{"formula": "elementary step CHNH2* + * → NH2* + CH* on Ru(0001)", "xc": "rev-vdW-DF2", "remark": "this method missed its lab check", "activation barrier from the adsorbed reactant [eV]": 0.88}
{"formula": "reaction MoCpCl2* → MoCpCl* + Cl* on Mo(110)", "xc": "RPBE//rev-vdW-DF2", "remark": "the saddle has no imaginary mode on a rigid slab; the saddle is mainly another motion than the bond's breaking", "activation barrier from the adsorbed reactant [eV]": 0.19}